Calculated properties

Crystal	Space group	System	Theory	Result
In3Ga2Al3As8	Cm	S substituting for As (site 4 of 8), 1 in 24	DFT (r2SCAN)	a-axis lattice constant 7.168 angstrom; b-axis length 4.134 angstrom; unit-cell edge length c 27.05 angstrom; mean dopant–neighbour distance over the 4 closest atoms 2.522 angstrom; ΔV_atom/V_atom 0.322 %
Ta₄N₅	I4/m, tetragonal	As dopant on a N site (4-fold site), site fraction 1/20	DFT (r2SCAN)	a-axis lattice constant 7.007 angstrom; unit-cell edge length c 4.269 angstrom; mean dopant–neighbour distance over the 4 closest atoms 2.412 angstrom; ΔV_atom/V_atom 3.835 %